Calculated properties

Crystal  Space group  Case  Functional  Remark  Result
Sc4As3S  Cmmm  In substituting for Sc (next to 4 As and 2 S), 1 in 16  DFT-r2SCAN  -  density of states within about 0.4 eV of the Fermi energy 0.287 states/eV per atom
CaBi2ZrO6  R3  Zr_Bi (q = 0) (site 2 of 2), 30-atom cell  r2SCAN+rVV10  doubtful: differences from other cells or methods may come from unequal k-meshes, smearings or other settings  maximum local spin moment 0.194 Bohr magnetons
Pt7Ag5  C2/m  (001) face, 13.7 Å film  DFT-PBEsol  -  workfunction 5.45 eV
MnRuCoGa  F-43m  -  DFT-PBEsol  -  calculated bandgap energy 0.00 eV
Nb2In  I4/mmm  Ta_Nb, 1 in 18  TM  -  density of states within about 0.4 eV of the Fermi energy 0.868 states/eV per atom
Si4As3NO2  P1  -  DFT (LDA)  doubtful: the cell and its end members may not have kept one structure  excess enthalpy over a mechanical mixture of Cmc21 Si2N2O and Cmc21 Si2As2O 102.8 meV atom⁻¹
Cu2CrS4  -  Fe_Cu in a sheet, 1 in 8  r2SCAN+rVV10  doubtful  conduction band minimum below the vacuum level 5.28 eV
Mg3S2Se  Cc  (010) surface, 12.2 Å film  DFT-HSE06  -  mean NN distance 2.433 Å; vertical distance between the film's topmost and bottommost nuclei 10.49 Å; smallest interatomic separation 2.356 Å
Y3Cu2  Cmmm  (110) face, 12.7 Å film  DFT-r2SCAN  -  surface formation energy 1.29 J m-2
TlNO2  P3_121  (10-10) face, 11.1 Å film  HSE12s  -  calculated minimum direct band gap 3.477 eV
Li2TlMnBr6  P-1  (100) surface, 15.6 Å film  DFT-r2SCAN  -  mean NN distance 2.588 Å; vertical distance between the film's topmost and bottommost nuclei 15.91 Å; smallest interatomic separation 2.455 Å
V2Pd9Bi  P4/mmm  neutral Pd vacancy (site 1 of 4), 24-atom cell, from the pure elements  SevenNet-0 (machine-learned potential)  -  E_f 0.45 eV